Compound & Symmetry & System & Functional & Result \\
\hline
V6WSi & Pm-3, #200 & neutral Si vacancy, 32-atom simulation cell & r2SCAN & N(E) within ~0.4 eV of E_F 1.018 states/eV per atom \\
DyAgAu4 & I-4m2, #119 & - & r2SCAN & N(E) within ~0.4 eV of E_F 1.038 states/eV per atom; spin polarization near the Fermi level -57.20 %; largest single-site spin moment (m_max) 4.552 Bohr magnetons \\
MnCo2Sn & Fm-3m, #225 & Ge substituting for Mn, substitution level 1/8 & PBEsol & N(E) within ~0.4 eV of E_F 0.436 states/eV per atom; spin polarization near the Fermi level 38.71 %; total spin magnetic moment of the cell 37.12 Bohr magnetons; largest single-site spin moment (m_max) 3.205 Bohr magnetons \\
MoAlB4 & Immm, #71 & C substituting for B, substitution level 1/16 & r2SCAN+SOC & N(E) within ~0.4 eV of E_F 0.268 states/eV per atom \\